- La3Pt2 in R-3: r2SCAN volume 27.9 Å³ per atom